DFT results

## uncovered Cu(111) compared with OH/NH-terminated β-Si3N4(0001) (6.0 and 6.0 per nm² respectively), initial uptake of Hf(NO3)4 with no inhibitor, at 10 Pa precursor
transition-state theory on rev-vdW-DF2//r2SCAN+rVV10 (no better than guessing on published processes) results
remark: this method missed its lab check on sticking probabilities; first steps on ideal surfaces, not a film's selectivity; the limits are for a further step that takes 1 s or no time; the slab has a lower form; this approach missed its lab check on selectivity; uptake on Cu(111) may be too high; uptake on hydroxylated Si3N4 may be too high
lower limit of log10 of the uptake rate on Cu(111) over that on hydroxylated Si3N4 at 150 °C: 0.0
upper-bound estimate of the decadic logarithm of the uptake-rate ratio of Cu(111) to hydroxylated Si3N4 at 150 °C: 2.3